We ran DFT (PBE) on InSc5N6 (space group P2/m) and found that its formation energy per atom is -1.52 eV per atom.
We ran r2SCAN+D3(BJ) on ordered InSe0.5S0.5 (space group P-6m2) and found that its formation energy per atom is -0.70 eV per atom.
Measurements on FeSi (P213) find a formation enthalpy of -19 kcal/mol (298 K). We ran DFT (PBE) on naquite (FeSi) (remark: doubtful: it includes the strain energy of another functional's geometry) and found that its formation energy per atom is -0.50 eV per atom.
We ran rev-vdW-DF2 on ordered SnSe0.5Te1.5 (space group P3m1) and found that its formation energy per atom is -0.08 eV per atom.
We ran DFT (PBE) on Ga2PCl (space group P3m1) (remark: doubtful: it includes the strain energy of another functional's geometry) and found that its formation energy per atom is -0.28 eV per atom.
When HgCdSeTe (space group I-4m2) is calculated with SCAN (remark: doubtful: it includes the strain energy of another functional's geometry), the formation energy per atom is -0.37 eV per atom.
When ordered Zr0.5Ti0.5S2 (space group P-4m2) is calculated with WC (remark: doubtful: it includes the strain energy of another functional's geometry), the formation energy per atom is -1.21 eV per atom.
We ran DFT (PBE) on ordered Ga0.8Al0.2P (space group Cm) and found that its formation energy per atom is -0.46 eV per atom.
When ordered TiPtGe0.5Si0.5 (space group R3m) is calculated with optB88-vdW (remark: doubtful: it includes the strain energy of another functional's geometry), the formation energy per atom is -0.89 eV per atom.
When Ga5InAs6 (space group P31m) is calculated with RPBE (remark: doubtful: it includes the strain energy of another functional's geometry), the formation energy per atom is -0.30 eV per atom.
When antiperovskite AlSc3C (space group Pm-3m) is calculated with DFT (PBEsol), the formation energy per atom is -0.63 eV per atom.
When GaAlAsBi (space group Pmm2) is calculated with DFT (PBE), the formation energy per atom is -0.13 eV per atom.
When NiCo2PtB4 (space group Pm) is calculated with DFT (PBEsol), the formation energy per atom is -0.27 eV per atom.
When Pb2ZrBa3O9 (space group P4/mmm) is calculated with DFT (PBEsol), the formation energy per atom is -2.29 eV per atom.
We ran DFT (PBEsol) on ordered ScGa0.5Al0.5O3 (space group R3) (remark: doubtful: it includes the strain energy of another functional's geometry) and found that its formation energy per atom is -3.05 eV per atom.
We ran DFT (PBEsol) on MoNbN2 (space group P-3m1) and found that its formation energy per atom is -0.94 eV per atom.